Within LAK on r²SCAN geometries, an O atom (bonded to 2 In and 2 Ga; 2.75 Å from the defect) at interstitial H (charge +1; as a hydroxyl; nearest metals Ga at 2.4 Å, Ga at 2.5 Å, In at 2.5 Å, Ga at 2.6 Å and In at 2.8 Å) in amorphous InGaO_x (In/Ga = 1/2) (remark: such values missed their lab check; a learned potential made the glass) is found to have a quadrupole coupling C_Q of ¹⁷O of 2.78 MHz. The recoil ejection of H from the surface of initially bare Si(100), with buckled dimers (p(2×2)), then modified (added H: 10.2 per nm²) (kick along the outward normal to the H atom, which has 1 H-Si bond to the surface and is outermost, 1.18 nm² cell at 0 K, one trajectory after a recoil of 3.694 eV) was studied in r²SCAN molecular dynamics, where its magnetic moment within the H's atomic spheres (at 2.14 fs) equals 0.00 μB, its magnetic moment within the H's atomic spheres (at 4.94 fs) equals 0.00 μB, its magnetic moment within the H's atomic spheres (at 9.15 fs) equals 0.32 μB and its magnetic moment within the H's atomic spheres (at 15.17 fs) equals 0.36 μB. A freestanding 0.69 nm (100) film of NbAs (niobium arsenide) [#109] (4 atomic planes, ordered array of 2.4 Cl adatoms per nm² on the upper surface) was studied in PBEsol + non-self-consistent spin-orbit coupling on rescaled r²SCAN geometries (remark: a slightly lower magnetic state may exist), where its density of states at the Fermi level (per atom of the conductor) equals 0.717 states/(eV atom). Within r2SCAN meta-GGA, an O atom (bonded to 1 In and 2 Ga at 1.81 to 2.10 Å) in amorphous In-Ga oxide (In:Ga = 1:5) (defect-free, quenched sample 6) (remark: such values missed their lab check; a learned potential made the glass) is found to have a quadrupole coupling C_Q of ¹⁷O of 5.01 MHz and a field-gradient asymmetry η of 0.30. An ordered monolayer of the carboxylic acid C12H24O2 (R-COOH → RCOO* + ½ H2, R = undecyl) on clean Au(111) single-crystal surface (4.58 molecules per square nanometre, with 1 in the computational cell) was studied in rev-vdW-DF2 (remark: this kind of calculation missed its lab check; such changes were mostly too negative; without the herringbone reconstruction), where its change in work function on coating equals -0.82 eV. The point defect W_C in C (carbon) [#227] (total magnetization (μB): 0 for q = -2, 1 for q = -3) was studied in HSE06 hybrid DFT (remark: an unsure charge correction; such values missed their lab check), where its emission width at 0 K (hole capture at charge -3) equals 0.11 eV. Within ωB97M-V/SMD//B3LYP-D4, HF-induced Si–Si bond scission in the silicon model cluster Si(OH)3–SiH2SiH3 in the aqueous phase (associative pathway, 3 additional explicit waters, etchant concentration 1 mol/L) (remark: this method missed its lab check; the change with temperature is unreliable) is found to have a Gibbs energy barrier at 80 °C (largest rise from the reactants or any minimum reached first) of 75.1 kJ/mol and a log10 of the Eyring rate per bond in s⁻¹ (80 °C, 1 mol/L of etchant) of 1.8. inward diffusion of P at the Ni/Si-terminated NiSi(111) surface (axes b < a < c, 1.3 P atoms/nm², from its most stable site up to 2.15 Å deep to that 2.15 to 4.3 Å deep) was studied in rev-vdW-DF2 (remark: not checked against measurements; metastable, as a structure with a displaced host atom lies over 1 eV lower; the saddle leads to a state with a displaced host atom; not the effective barrier, as the route passes a lower minimum that would trap the atom), where its energy of the saddle point relative to the starting site (without zero-point energy) equals 1.08 eV. Within RPBE, diffusion of the Al vacancy along the coincidence interface of Al-terminated θ-CuAl2(001) with Ta-terminated WC-type TaN(0001) (commensurate 3:15 interface supercell, rotated 15°, TaN strained 0.1%/-3.7%) (remark: the same calculation in r2SCAN missed its lab check; an idealized interface) is found to have a migration barrier (along [010]) of 0.87 eV, a migration barrier (along [-100]) of 0.87 eV, a migration barrier in the easiest direction minus the bulk's of 0.35 eV and a migration barrier in the easiest direction minus the bulk's, plus the segregation energy of -0.44 eV. A Ga atom (bonded to 5 O; 3.61 Å from the defect) at an O vacancy (charge 0; the missing O was bonded to 3 In; nearest metals In at 1.6 Å, In at 2.2 Å, In at 2.6 Å, In at 2.8 Å and Ga at 3.0 Å) in amorphous InGaO_x (In/Ga = 3/1) was studied in HSE06 on r²SCAN geometries (remark: such values missed their lab check; a learned potential made the glass), where its quadrupole coupling C_Q of ⁷¹Ga equals 23.3 MHz. Within r²SCAN-D4/SMD//B3LYP-D4, HF-induced Si–Si bond scission in the silicon model cluster SiF3–SiH(SiH3)2 in the aqueous phase (associative pathway, 3 additional explicit waters, etchant concentration 1 mol/L) (remark: this method missed its lab check; B3LYP-D4 and ωB97M-V disagree, so the saddle may be misplaced; a lower path may exist) is found to have a Gibbs energy barrier at 25 °C (largest rise from the reactants or any minimum reached first) of 77.6 kJ/mol and a log10 of the Eyring rate per bond in s⁻¹ (25 °C, 1 mol/L of etchant) of -0.8. the TS for inward diffusion of N at Si-terminated ZrSi2(021) (axes c < a < b, 1.6 N atoms/nm², between its most stable site on the surface and that up to 2.58 Å deep) was studied in rev-vdW-DF2, where its distance from N to the nearest Zr equals 2.21 Å. CH3CH2O adsorbed on Ru(0001) precovered with 1.9 chd per nm² (1.59 nm² cell, chd: 1,3-cyclohexadiene) was studied in r²SCAN+rVV10//rev-vdW-DF2 (remark: the same calculation in rev-vdW-DF2 missed its lab check on clean surfaces; the clean surface's cell may differ in width), where its change in adsorption energy from the clean surface (positive if weaker) equals 0.23 eV. Within HSE06-D3(BJ)//r²SCAN+rVV10, a neutral Al atom on Si's site in 2×1-reconstructed, hydrogen-passivated silicon (001) surface under −3.0% epitaxial strain (simulation box cross-sectional area: 2.22 nm2) (remark: its electronic state is in doubt; its k-points omit Γ, so the gap may be too wide) is found to have a calculated gap of the thin slab with its surface states (with Al in the top atomic layer) of 0.46 eV, a highest occupied level of the slab (with Al in the top atomic layer, relative to vacuum) of -5.24 eV, a lowest unoccupied level of the slab (with Al in the top atomic layer, relative to vacuum) of -4.79 eV, a calculated gap of the thin slab with its surface states (with Al in the third atomic layer (between the dimer rows)) of 0.32 eV, a highest occupied level of the slab (with Al in the third atomic layer (between the dimer rows), relative to vacuum) of -5.17 eV and a lowest unoccupied level of the slab (with Al in the third atomic layer (between the dimer rows), relative to vacuum) of -4.86 eV. the surface reaction AlHI* → AlH* + I* over θ-CuAl2(101) (Al/Cu termination) was studied in harmonic transition-state theory on RPBE//rev-vdW-DF2, where its log10 of the forward rate constant in s⁻¹ (200 °C) equals 8.2, its log10 of the forward rate constant in s⁻¹ (300 °C) equals 8.8, its log10 of the forward rate constant in s⁻¹ (400 °C) equals 9.3 and its log10 of the backward rate constant in s⁻¹ (300 °C, per site at unit coverages) equals 8.1. Within optB88-vdW//rev-vdW-DF2, AlH(CH3)(ads) on (Al,Rh)-terminated RhAl(110) with CH2CHCH2(ads) already present at 3.0 nm⁻² (slab area 1.01 × 10⁻¹⁴ cm² per cell) (remark: the same calculation in rev-vdW-DF2 missed its lab check on clean surfaces) is found to have a formation energy (against Al(s) and CH4(g)) of -1.14 eV.